Simulation summary

When the reaction Rh(CH2CHCHCH)(Cp)* → Rh(Cp)* + CH2CHCHCH* on Rh(100) is calculated with r2SCAN+rVV10//rev-vdW-DF2 (remark: this method puts whole depositions too far uphill; an adsorbate's ring lies on the surface, and has nearly left its metal), the reaction energy (each species adsorbed separately) is -0.02 eV.